With r²SCAN, we obtain for diffusion of the Ge_Ga-V_Ga complex in α-gallium nitride (path: the lowest for long-range travel within one plane, charge -2) (remark: a rival form or path lies close; not checked against measurements) a lowest eigenvalue of the saddle-point elastic dipole tensor relative to the orientation-averaged ground state (positive for lattice expansion) of -12.9 eV, an intermediate principal value of the saddle-point elastic dipole tensor relative to the orientation-averaged ground state (positive = expansive) of -5.9 eV and a largest principal value of the saddle-point elastic dipole tensor relative to the orientationally averaged ground-state dipole tensor (positive for lattice expansion) of 4.7 eV.
Calculations on diffusion of the Si_Hf-V_Hf complex in monoclinic hafnium oxide [#14] (path: the lowest for long-range travel along one line, charge -4) with PBEsol (remark: a rival form or path lies close; not checked against measurements) yield a lowest eigenvalue of the saddle-point elastic dipole tensor relative to the orientation-averaged ground state (positive for lattice expansion) of -31.7 eV, an intermediate principal value of the saddle-point elastic dipole tensor relative to the orientation-averaged ground state (positive = expansive) of -17.4 eV and a largest principal value of the saddle-point elastic dipole tensor relative to the orientationally averaged ground-state dipole tensor (positive for lattice expansion) of 0.1 eV.
Calculations on chromium hopping between interstitial positions in 4H-silicon carbide [#186] (path: the lowest for long-range travel within one plane, charge 0) with r²SCAN (remark: a change of spin could lower the barrier; the supercell may bias an open shell's anisotropy; not checked against measurements) yield a lowest eigenvalue of the saddle-point elastic dipole tensor relative to the orientation-averaged ground state (positive for lattice expansion) of -2.3 eV, an intermediate principal value of the saddle-point elastic dipole tensor relative to the orientation-averaged ground state (positive = expansive) of 3.3 eV and a largest principal value of the saddle-point elastic dipole tensor relative to the orientationally averaged ground-state dipole tensor (positive for lattice expansion) of 40.2 eV.
With HSE06, we obtain for Ge migration by the interstitial mechanism in diamond cubic Si [Fd-3m] (path: the lowest for long-range travel, charge 0) (remark: a rival form or path lies close; the same calculation in r2SCAN missed its lab check) a lowest eigenvalue of the saddle-point elastic dipole tensor relative to the orientation-averaged ground state (positive for lattice expansion) of -2.7 eV, an intermediate principal value of the saddle-point elastic dipole tensor relative to the orientation-averaged ground state (positive = expansive) of -0.6 eV and a largest principal value of the saddle-point elastic dipole tensor relative to the orientationally averaged ground-state dipole tensor (positive for lattice expansion) of 6.6 eV.